{"compound": "SrMg2CrN4(010) surface", "space_group": "Pmn21", "system": "11.2 Å film", "method": "HISS", "electron affinity [eV]": 1.98}